crystal, case, functional, remark, thermodynamic threshold (T = 0 K) [eV]
TiCl + F⁺ + 2e⁻ channel in the electron ionization of gas-phase TiFCl, -, CCSD(T)//ωB97X-D3(BJ), not checked against measurements, 23.88
gas-phase DI channel e⁻ + RuF(CO)3 → 2e⁻ + Ru(CO)3⁺ + F, -, B2GP-PLYP-D3(BJ)//ωB97X-D3(BJ), not checked against measurements, 11.73
gas-phase dissociative electron attachment e⁻ + AlMe3(thf) → AlMe2(thf) + CH3⁻, thf: tetrahydrofuran, ωB97M-V//ωB97X-D3(BJ), not checked against measurements, 3.77
I⁻ production by DEA to gas-phase IrI3 with IrI2 as the neutral fragment, -, B2GP-PLYP-D3(BJ)//ωB97X-D3(BJ), not checked against measurements; a ground state's spin is unsure, -1.10